We ran SCAN+rVV10 on tetragonal Al$_8$Ge in I4/mmm and found that its density of states within about 0.2 eV of the Fermi level is 0.390 states/eV per atom.
When BaCoRh4P2 in Immm is calculated with GGA-PBEsol, the density of states within about 0.2 eV of the Fermi level is 0.549 states/eV per atom.
We ran DFT-LDA on rock-salt InP in Fm$\bar{3}$m (under uniaxial strain of +1.6% in the [110] direction) and found that its density of states within about 0.2 eV of the Fermi level is 0.542 states/eV per atom, its mean Fermi velocity is 7.558 10⁵ m/s, its energy relative to the unstrained cell is 1.453 meV/atom and its uniaxial stress, positive in tension is 1.356 GPa.
Measurements on unstrained Pt3V (phase not stated) find an ordered moment of 1 μB (for V, 1.7 K, atomically ordered). When D022 Pt$_3$V in I4/mmm (+2.4% biaxial strain parallel to (001)) is calculated with optB88-vdW, the density of states within about 0.2 eV of the Fermi level is 0.934 states/eV per atom, the mean Fermi velocity is 2.872 10⁵ m/s, the spin polarisation near the Fermi level is 28.74 % and the largest spin moment on one atom is 0.497 μB.
We ran r2SCAN meta-GGA on monoclinic Cu$_5$Ge in C2/m ((100) plane strained biaxially by -3.6%, remaining dimensions unchanged) and found that its density of states within about 0.2 eV of the Fermi level is 0.265 states/eV per atom and its mean in-plane stress, positive in tension is -15.39 GPa.
When hexagonal Pd$_2$Si is calculated with DFT-LDA, the density of states within about 0.2 eV of the Fermi level is 0.210 states/eV per atom.
We ran GGA-PBEsol on cubic MgPb$_3$O in Pm$\bar{3}$m (remark: doubtful) and found that its density of states within about 0.2 eV of the Fermi level is 0.412 states/eV per atom.
When cubic Al$_4$NiCo$_3$ in Im$\bar{3}$m (at the lattice parameters of Co$_3$PtAl$_4$) is calculated with MS-B86bl, the density of states within about 0.2 eV of the Fermi level is 0.379 states/eV per atom, the spin polarisation near the Fermi level is 38.85 % and the largest spin moment on one atom is 0.698 μB.
We ran DFT-LDA on orthorhombic Ni$_2$VTa$_3$ in Fmm2 and found that its density of states within about 0.2 eV of the Fermi level is 1.118 states/eV per atom.
When Ta2W4Mo in R-3m (+2.4% uniaxial strain along [0001]) is calculated with r2SCAN meta-GGA, the density of states within about 0.2 eV of the Fermi level is 0.332 states/eV per atom, the energy relative to the unstrained cell is 6.568 meV/atom and the uniaxial stress, positive in tension is 5.414 GPa.
We ran r2SCAN meta-GGA on Ti4Si3Ge in P2/m and found that its density of states within about 0.2 eV of the Fermi level is 0.499 states/eV per atom.
We ran DFT-LDA on monoclinic Mo$_2$Sr$_2$CP$_2$ in C2/m (+2% biaxial strain parallel to (100)) and found that its density of states within about 0.2 eV of the Fermi level is 0.728 states/eV per atom.